First-principles data

Ni3Fe4Cu (Cmmm); DFT (PBEsol); energy of mixing ΔE_mix (reference states: Ni3Cu5 and Ni3Fe5, both in space group Cmmm) -8.636 meV per atom; isotropic Poisson ratio (VRH) 0.296; vL (polycrystal) 6.096 km/s; polycrystalline transverse sound velocity 3.283 km/s; elastic Debye temperature θD 492.2 K